DFT results

ordered Sr0.5Ca0.5Cu2Ga in No. 166 was studied in r2SCAN+rVV10, where its ωp (maximum over directions) equals 6.90 eV and its plasma frequency anisotropy (ωp,max − ωp,min) equals 4.28 eV.

Within hybrid DFT (HSE06), Hg2AlF5·2H2O in No. 108 is found to have a calculated energy band gap of 4.1 eV.